Calculated properties

According to optB88-vdW//rev-vdW-DF2, the reaction CH2OH* → CH2* + OH* on Ir(100) (remark: not checked against measurements) has a reaction energy at infinite separation of the adsorbed species of -0.60 eV.

At the optB88-vdW//rev-vdW-DF2 level, C–H bond scission in adsorbed ethylcyclopentadienyl to give cyclo[C(CHCH₃)CHCHCHCH]* + H* on Rh(100) (remark: not checked against measurements) shows a reaction energy at infinite separation of the adsorbed species of -0.40 eV.

At the RPBE//rev-vdW-DF2 level, the reaction CH3OH* → CH3* + OH* on Ru(10-15) precovered with 1.2 dmpd per nm² (1.69 nm² cell, dmpd: 2,4-dimethylpentadienyl) (remark: not checked against measurements) shows a reaction energy at infinite separation of the adsorbed species of -1.22 eV.